Computed values

## GeSi7 (R3m), neutral Si on the Ge site (Si_Ge) (site 1 of 2), 48-atom host supercell, Ge-rich regime
DFT-PBEsol results
formation enthalpy: -0.06 eV

## Zn4Pt2Rh (I4/mmm), neutral interstitial N (N_i), 28-atom cell, chemical potentials of the pure elements
DFT-r2SCAN results
formation enthalpy: 2.48 eV

## Sn5Se4 (P21/c), neutral Se interstitial, 36-atom cell, Sn-rich
TM results
remark: doubtful: it includes the strain energy of another functional's geometry
formation enthalpy: 1.34 eV

## Nb3Ta5C2N2 (P3m1), neutral Nb vacancy (V_Nb) (site 2 of 3), 48-atom cell, chemical potentials of the pure elements
DFT-PBEsol results
formation enthalpy: 3.45 eV

## ZnIr3La2Ge4 (C222), neutral Ge vacancy (V_Ge) (site 1 of 3), 30-atom cell, chemical potentials of the pure elements
r²SCAN+SOC results
remark: doubtful: it includes the strain energy of another functional's geometry
formation enthalpy: 2.11 eV

## Ge9Si5 (Cm), neutral Ge vacancy (V_Ge) (site 3 of 9), 42-atom host supercell, Si-rich regime
DFT (LDA) results
remark: doubtful: it includes the strain energy of another functional's geometry
formation enthalpy: 3.08 eV

## Ta3BaK2O9 (P-3m1), neutral native Ba interstitial (Ba_i), 30-atom cell, chemical potentials of the pure elements
DFT (LDA) results
remark: doubtful: it includes the strain energy of another functional's geometry
formation enthalpy: 2.83 eV

## Ir3Cr (P6_3/mmc), neutral Ir vacancy (V_Ir), 24-atom host supercell, Ir-rich regime
DFT-PBEsol results
formation enthalpy: 2.73 eV

## Ga2AgSe4 (P-42m), neutral Se vacancy (V_Se), 28-atom cell, chemical potentials of the pure elements
DFT-PBEsol results
formation enthalpy: 1.26 eV

## SnIn5Ag3 (Cm), neutral Ag vacancy (V_Ag) (next to 2 Ag, 6 In and 2 Sn), 27-atom cell, chemical potentials of the pure elements
DFT (LDA) results
remark: doubtful: it includes the strain energy of another functional's geometry
formation enthalpy: 0.21 eV

## GaAl3P2As2 (P3m1), neutral Al-on-P antisite (next to 4 Al), 32-atom cell, from the pure elements
DFT (LDA) results
remark: doubtful: it includes the strain energy of another functional's geometry
formation enthalpy: 3.71 eV

## NbHf2S3Te3 (P3m1), neutral Hf vacancy (V_Hf) (next to 6 S), 36-atom cell, chemical potentials of the pure elements
rVV10 results
formation enthalpy: 7.39 eV

## Al2Ni3PdHf2 (P-4m2), neutral Ni on the Hf site (Ni_Hf), 32-atom cell, chemical potentials of the pure elements
r²SCAN+rVV10 results
formation enthalpy: 1.86 eV

## Zn3MgCa2 (P6_3/mmc), neutral Mg vacancy (V_Mg), 36-atom cell, chemical potentials of the pure elements
DFT (LDA) results
remark: doubtful: it includes the strain energy of another functional's geometry
formation enthalpy: 1.44 eV

## Hf3Co2Ga4 (P3), neutral Co vacancy (next to 6 Ga and 3 Hf), 27-atom cell, from the pure elements
PET-OMat-S (machine-learned potential) results
formation enthalpy: 1.41 eV

## MoWSn2S8 (P3m1), neutral S on the Sn site (S_Sn) (site 1 of 2), 36-atom cell, chemical potentials of the pure elements
rVV10 results
formation enthalpy: 1.11 eV

## Al2Ga3B3P8 (P222), neutral Al on the B site (Al_B) (site 1 of 3), 32-atom cell, chemical potentials of the pure elements
DFT (LDA) results
remark: doubtful: it includes the strain energy of another functional's geometry
formation enthalpy: -1.87 eV

## Hf4Ti2Al3C3 (C2/c), neutral Al-on-Ti antisite, 24-atom cell, from the pure elements
DFT-r2SCAN results
formation enthalpy: 2.19 eV

## Ag2Zn5Al (I4/mmm), neutral Zn vacancy (next to 4 Ag and 8 Zn), 32-atom cell, from the pure elements
DFT-r2SCAN results
formation enthalpy: 0.19 eV

## Cr5B2Ge (I4/mcm), neutral interstitial C (C_i), 32-atom cell, chemical potentials of the pure elements
MS-B86bl results
remark: doubtful: it includes the strain energy of another functional's geometry
formation enthalpy: 1.96 eV

## In3Rh2Ti3 (P-62m), neutral In on the Ti site (In_Ti), 24-atom cell, chemical potentials of the pure elements
optPBE-vdW results
remark: doubtful: it includes the strain energy of another functional's geometry
formation enthalpy: 1.54 eV

## Ca2AlNbO6 (P21/c), neutral O vacancy (site 1 of 3), 40-atom cell, from the pure elements
r²SCAN+rVV10 results
remark: doubtful: it includes the strain energy of another functional's geometry
formation enthalpy: 7.07 eV

## Pt6MoMg (P4/mmm), neutral Mo on the Pt site (Mo_Pt) (next to 4 Mg and 8 Pt), 32-atom cell, chemical potentials of the pure elements
DFT-PBEsol results
formation enthalpy: 1.78 eV

## Zn2MgO3 (I-4m2), neutral Mg vacancy (V_Mg), 30-atom cell, chemical potentials of the pure elements
DFT-r2SCAN results
formation enthalpy: 8.81 eV

## W14TaTi (Cmmm), neutral interstitial He (He_i), 32-atom cell, chemical potentials of the pure elements
SevenNet-l3i5 (machine-learned potential) results
formation enthalpy: 5.54 eV

## Sn2Cu3Ni3 (Pmmm), neutral Sn on the Ni site (Sn_Ni) (next to 4 Cu, 4 Ni and 4 Sn), 32-atom cell, chemical potentials of the pure elements
DFT-r2SCAN results
formation enthalpy: 1.53 eV

## AlGa3Au4Sr2 (P-4m2), neutral native Ga interstitial (Ga_i), 30-atom cell, chemical potentials of the pure elements
r²SCAN+D4 results
remark: doubtful: it includes the strain energy of another functional's geometry
formation enthalpy: 1.27 eV

## Al2Ga3In3P8 (Pmm2), neutral Al on the In site (Al_In) (site 2 of 2), 64-atom cell, chemical potentials of the pure elements
DFT-PBEsol results
formation enthalpy: -0.85 eV

## Ga2MnSbO8 (Cmmm), neutral O vacancy (V_O) (next to 2 Ga and 1 Sb), 24-atom cell, chemical potentials of the pure elements
DFT-r2SCAN results
remark: doubtful
formation enthalpy: 0.57 eV

## CoTiSr4O8 (Cmmm), neutral Sr vacancy (V_Sr) (site 2 of 2), 28-atom cell, chemical potentials of the pure elements
DFT-PBEsol results
formation enthalpy: 7.74 eV

## Mg14ZnGa (P-6m2), neutral H interstitial, 48-atom cell, from the pure elements
r²SCAN+SOC results
remark: doubtful: it includes the strain energy of another functional's geometry
formation enthalpy: 0.23 eV

## Rh6MnSiAs3 (P-6m2), neutral As on the Rh site (As_Rh) (4-fold site), 33-atom cell, chemical potentials of the pure elements
DFT-HSE06 results
remark: doubtful: it includes the strain energy of another functional's geometry
formation enthalpy: 3.52 eV